Compound & Space group & Case & Functional & Result \\
\hline
β-GaN & - & -3% [111] uniaxial strain & Tersoff (force field) & E$_{strain}$ 10.33 meV/atom; uniaxial stress (+ tensile, − compressive) -9.609 GPa \\
ZnCd$_{4}$S$_{2}$Se$_{3}$ & No. 160 & (0001) in-plane biaxial strain of -1% & r²SCAN+rVV10 & E$_{strain}$ 1.453 meV/atom; mean in-plane stress (negative in compression) -0.911 GPa \\
Al$_{5}$PBi$_{2}$Sb$_{2}$ & No. 160 & (0001) in-plane biaxial strain of +0.8% & DFT (PBEsol) & E$_{strain}$ 1.244 meV/atom; mean in-plane stress (negative in compression) 0.870 GPa \\
tetragonal PbTiO$_{3}$ & - & (100) in-plane biaxial strain of +2% & DFT-LDA & E$_{strain}$ 6.524 meV/atom; mean in-plane stress (negative in compression) 4.056 GPa \\